r2SCAN predicts that an O atom (bonded to 4 In at 2.11 to 2.53 Å) in amorphous phase of In-Ga-Zn-O with 4:1:1 cation stoichiometry (quenched structure 7, no defects) (remark: such values missed their lab check; a learned potential made the glass) has a quadrupole coupling C_Q of ¹⁷O of 2.72 MHz and a field-gradient asymmetry η of 0.29.
HSE06 on r2SCAN geometries gives an O atom (bonded to 3 Ga; 2.78 Å from the defect) at an O vacancy (charge 0; the missing O was bonded to 2 Ga and 1 Zn; nearest metals Zn at 1.3 Å, Ga at 1.5 Å, Ga at 2.9 Å, Ga at 3.2 Å and Ga at 3.3 Å) in amorphous phase of In-Ga-Zn-O with 1:4:1 cation stoichiometry (remark: such values missed their lab check; a learned potential made the glass) a quadrupole coupling C_Q of ¹⁷O of 6.21 MHz.
HSE06 on r2SCAN geometries predicts that an O atom (bonded to 3 Ga at 1.82 to 1.99 Å) (the higher in coupling of 2 such) in Ga2O3 (amorphous) (quenched structure 8, no defects) (remark: such values missed their lab check; a learned potential made the glass) has a quadrupole coupling C_Q of ¹⁷O of 5.99 MHz.
LAK on r2SCAN geometries gives an O atom (neighbours Ga at 1.83 Å (which has 4 O), Ga at 1.94 Å (5 O), Ga at 1.95 Å (4 O); 2.88 Å from the defect) at interstitial H (charge -1; as H on metal; nearest metals Ga at 1.6 Å, Zn at 2.5 Å, Zn at 3.0 Å, Zn at 3.1 Å and Zn at 3.2 Å) in gallium zinc oxide (amorphous, 2 Ga per 1 Zn) (remark: such values missed their lab check; a learned potential made the glass; usually not the lowest form at this charge) a quadrupole coupling C_Q of ¹⁷O of 3.45 MHz and a field-gradient asymmetry η of 0.83.
LAK on r2SCAN geometries gives an O atom (bonded to 3 In and 1 Zn; 2.92 Å from the defect) at an O vacancy holding one H (charge +1; as H on metal; the missing O was bonded to 3 In and 1 Zn; nearest metals Zn at 2.0 Å, In at 2.1 Å, In at 2.2 Å, In at 2.8 Å and In at 3.5 Å) in indium zinc oxide (amorphous, 2 In per 1 Zn) (remark: such values missed their lab check; a learned potential made the glass) a quadrupole coupling C_Q of ¹⁷O of -1.67 MHz.
r2SCAN predicts that an O atom (of a hydroxyl; neighbours Zn at 2.05 Å (which has 5 O), In at 2.17 Å (6 O), Zn at 2.38 Å (5 O); H at 0.966 Å; 0.97 Å from the defect) at interstitial H (charge -1; as a hydroxyl; nearest metals Zn at 2.5 Å, In at 2.8 Å, Zn at 2.9 Å, Zn at 3.1 Å and In at 3.1 Å) in indium zinc oxide (amorphous, 1 In per 2 Zn) (remark: such values missed their lab check; a learned potential made the glass; it may ionize in a larger cell; metals trap two of the electrons, and in HSE06 such forms are almost never as stable as charge +1) has a quadrupole coupling C_Q of ¹⁷O of -7.20 MHz and a field-gradient asymmetry η of 0.22.
LAK on r2SCAN geometries predicts that an O atom (bonded to 2 Ga and 1 Zn; 2.92 Å from the defect) at an O vacancy (charge 0; the missing O was bonded to 4 Zn; nearest metals Zn at 1.6 Å, Zn at 1.8 Å, Zn at 1.8 Å, Zn at 2.9 Å and Zn at 3.1 Å) in amorphous phase of In-Ga-Zn-O with 1:3:6 cation stoichiometry (remark: such values missed their lab check; a learned potential made the glass) has a quadrupole coupling C_Q of ¹⁷O of 4.96 MHz.
HSE06 on r2SCAN geometries predicts that an O atom (bonded to 1 In and 2 Ga at 1.83 to 2.16 Å) in indium gallium oxide (amorphous, 2 In per 1 Ga) (quenched structure 7, no defects) (remark: such values missed their lab check; a learned potential made the glass) has a quadrupole coupling C_Q of ¹⁷O of 2.36 MHz.